First-principles data

Formula; Symmetry; Case; Functional; Remark; Quadrupole coupling eQVzz/h of ²³Na [MHz]; Field-gradient asymmetry η; Net spin on the atom (in its Voronoi cell) [electrons]
diamond cubic Si; Fd-3m; Pt on Si's site next to interstitial Na, charge 0, spin 1/2, about C1 symmetry, nucleus: Na with 9 Si at 2.51 to 2.83 Å and 1 Pt at 2.67 Å, part of the defect, 2.67 Å from the atom with the most spin; HSE06; the ground state is unsure; -0.76; 0.79; 0.008